Calculated properties

formula & symmetry & system & theory & remark & result \\
\hline
orthorhombic TiSi & No. 62 & Os incorporated on the Si sublattice & optB86b-vdW on r2SCAN geometries & not checked against measurements & solution energy of Os relative to bulk Os and bulk Si 1.76 eV \\
gas-phase silylation reaction YCl3 + Si2Cl6 → Y(SiCl3)Cl2 + SiCl4 & - & - & PBE0-D3(BJ)//ωB97X-D3(BJ) & not checked against measurements; the saddle lies below the separated products & Δ‡H at 298 K (singlet PES, referenced to separated reactants) 49.6 kJ mol⁻¹ \\
gaseous Ru(CO)4 & - & name: tetracarbonylruthenium & binary-encounter-Bethe (BEB) theory on G0W0 levels//ωB97X-D3(BJ) & not checked against measurements & total electron-impact ionization cross section at the peak 18.2 Å²; electron energy at the peak of the ionisation cross section 87 eV \\
Al(iPr-amd)(C2H5) adsorbed on Al/Cu-terminated θ-CuAl2(101) & - & iPr-amd: N,N'-diisopropylacetamidinate & optB88-vdW//rev-vdW-DF2 & the same calculation in rev-vdW-DF2 missed its lab check & energy of formation from Al(s), CH4(g), NH3(g) and H2(g) 5.26 eV \\